Computed values

| Crystal | Space group | Theory | Remark | E_form [eV/atom] | measured |
|---|---|---|---|---|---|
| Al1 Ta2 | No. 189 | PET-MAD-S 1.6 (machine-learned potential) | - | -0.03 | Al1 Ta2 (P42/mnm): formation enthalpy -34.2 kJ/mol (298 K, Knudsen effusion mass spectrometry) |
| beta-Sn3N4 | P63/m | DFT-r2SCAN | doubtful: two programs disagree under PBEsol | 0.21 | - |
| At6 Cs2 K3 Rb1 | No. 8 | DFT-r2SCAN | - | -1.76 | - |
| In1 Nb1 Ti1 | No. 107 | mBEEF | - | -0.09 | - |
| Mn4 Nb1 Pb1 | No. 216 | MACE-MPA-0 (machine-learned potential) | - | 0.12 | - |
| Ca1 In1 Mg1 Sc1 | No. 216 | optB88-vdW | - | -0.28 | - |
| Ga1 La4 P1 S2 | No. 10 | DFT-r2SCAN | - | -1.82 | - |
| Li2 O4 Rb2 Sn1 | No. 12 | MACE-MPA-0 (machine-learned potential) | - | -1.75 | - |
| Br1 I7 O2 W2 | No. 1 | DFT-r2SCAN | doubtful: it includes the strain energy of another functional's geometry | -0.84 | - |
| Ge1 Pb7 Y4 | No. 8 | DFT-r2SCAN | - | -0.51 | - |
| Ga4 S7 Sr1 | No. 15 | DFT-HSE06 | doubtful: it includes the strain energy of another functional's geometry | -1.06 | - |
| ordered Hf0.2Zr0.8Se2 | No. 164 | DFT (LDA) | doubtful: it includes the strain energy of another functional's geometry | -1.33 | - |
| C1 N1 Nb1 Ta1 | No. 25 | r2SCAN-L | - | -0.80 | - |
| Ag1 Ni2 S4 V1 | No. 111 | r2SCAN+rVV10 | - | -0.66 | - |
| ordered Sn3.5Si1.5C2 | No. 160 | PET-MAD-S 1.6 (machine-learned potential) | - | 0.66 | - |
| In1 Mg1 Pt2 | No. 139 | optB88-vdW | - | -0.68 | - |